When NbMo5Ir2 (space group P-4m2) is calculated with r²SCAN+rVV10, the N(E) within ~0.4 eV of E_F is 1.018 states/eV per atom.
When the (10-11) surface of CaMg6Zn6 (space group P6/mmm) (12.6 Å film) is calculated with DFT-r2SCAN, the computed energy band gap is 0.00 eV.